Computed values

Task: estimate the r2SCAN+rVV10 result for the reaction Mo(cht)(CO)3 → Mo(cht)(CO)2* + CO* (Mo(cht)(CO)3 = tricarbonyl(cycloheptatriene)molybdenum) at a full inhibitor layer of trimethoxy(propyl)silane (bound by Si(nPr)(OMe)3 → SiC5H13O2* + CH3O*; 1.7 per nm²) on bare TiN(100) (1.78 nm² cell) (remark: not checked against measurements).
Answer: reaction energy with the products still adsorbed, referenced to the separated reactants 0.03 eV